compound; system; functional; remark; N_s↑ − N_s↓ in the atom's PAW sphere [electrons]; p-projected spin density integrated over the atomic PAW sphere [electrons]
amorphous InGaZnO₄ cooled from the melt at 3 K/ps; "O atom (neighbours Ga at 1.83 Å (which has 3 O), Zn at 1.99 Å (4 O), In at 2.11 Å (5 O); 2.91 Å from the defect) at an O vacancy (charge +1; the missing O was bonded to 1 In, 1 Ga and 2 Zn; nearest metals Ga at 1.9 Å, Zn at 2.0 Å, Zn at 2.3 Å, In at 2.5 Å and Zn at 3.0 Å)"; HSE06 on r2SCAN geometries; "a learned potential made the glass; this form is never the stable one in HSE06"; 0.007; 0.067